| Formula | Symmetry | Functional | Result |
|---|---|---|---|
| Ca2Ge4PdPt3 | #115 | DFT (r2SCAN) | CIELAB lightness 84; a* -2; CIELAB b* 16; CIELAB chroma 16 |
| C14H18CuIN4S2 | #15 | r2SCAN+rVV10 | C 2p orbital occupancy per atom 2.7; centre of gravity of the occupied C 2p states with respect to the top of the valence band -6.06 eV; S 3p orbital occupancy per atom 3.8; centre of gravity of the occupied S 3p states with respect to the top of the valence band -3.67 eV; I 5p orbital occupancy per atom 5.6; centre of gravity of the occupied I 5p states with respect to the top of the valence band -1.38 eV |
| Ag3La2ScSn4 | #115 | DFT (r2SCAN) | average interband ε₂ between 800 and 2500 nm 25 |
| K2BaPuBr8 | P2/m | r2SCAN+U | saturation magnetization 0.096 T |
| La4Rh3Ge | Pmm2 | DFT (r2SCAN) | average interband ε₂ between 800 and 2500 nm 28 |
| AsBe2Cs2P | #8 | r2SCAN+rVV10 | atomic volume 27.6 A^3/atom |
| Cr4CuSe8V | #216 | DFT (r2SCAN) | Se 4p orbital occupancy per atom 4.7; centre of gravity of the occupied Se 4p states with respect to the top of the valence band -3.26 eV |
| Mg2Rh5Si2Zn | #127 | DFT (r2SCAN) | formation energy per atom -0.73 eV/atom |